Computed values

AlB5N3Sb3 (Amm2, #38) by OFR2 (remark: doubtful: it includes the strain energy of another functional's geometry) → E_f 0.22 eV atom⁻¹